| Crystal | Symmetry | Method | EFG tensor eigenvalue V_zz for Ta [×10²¹ V/m²] | EFG asymmetry parameter η at the Ta site | Unsigned quadrupole coupling constant (QCC) of Ta [MHz] | Highest-frequency Ta NQR line [MHz] |
|---|---|---|---|---|---|---|
| Zn2SnTa2O8 | C2/c | r2SCAN | -9.50 | 0.88 | 728 | 143 |